PBE predicts that AuNi2 (I4/mmm, #139) (spins alternating (110) planes) has a net magnetic moment μ of 0.00 μB per atom.
PBEsol predicts that YSc2N3 (P-3m1, #164) (-4.5% biaxial strain in the (0001) plane) has a volume of 11.4 Å^3/atom.
TPSS gives Ca2HfRuO6 (C2/m, #12) an average DOS within approximately ±0.2 eV of the Fermi level of 0.296 states/eV per atom, a spin polarization P close to the Fermi level of -99.97 % and a maximum spin magnetic moment on a single atom of 1.413 Bohr magnetons.
PET-OMAD-S (machine-learned potential) gives Sn3GePb3 (Cm, #8) an E_form of 0.16 eV per atom.
HSE03 gives an ultrathin sheet of Mg2SnBr6 (-1.6% biaxial strain in its plane) an E_vac − E_CBM of 3.20 eV.
PBE predicts that BaZrNi10 (P6/mmm, #191) has a net magnetic moment μ of 0.25 μB per atom.
PBEsol predicts that RuCrCN (P6_3mc, #186) (at 5 GPa) has a volume of 8.8 Å^3/atom.
PBEsol predicts that ordered LiIn0.5Ga0.5O2 (P2/m, #10) has a density of 5.504 g cm⁻³, a ⟨dNN⟩ of 2.086 Å, a lattice constant a of 5.215 Å, a cell parameter along the b axis of 3.046 Å, a lattice constant c of 5.305 Å and a ∠(a, c) of the conventional cell of 110.1 °.
LDA predicts that PbHg4Se5 (Imm2, #44) has a mh* (harmonic average over directions) of 1.878 m₀.
MACE-MPA-0 (machine-learned potential) gives CaMnPBr (P4/mmm) (remark: not the ground state) a wavenumber of the lowest-lying optical phonon at the Brillouin zone centre (negative if imaginary) of 32.95 1/cm.
LDA (VWN) gives B20 NiSi (P213) an average DOS within approximately ±0.2 eV of the Fermi level of 0.327 states/eV per atom.
PBEsol gives Fe2PtNi5 (P4/mmm) a volume of 11.3 Å^3/atom.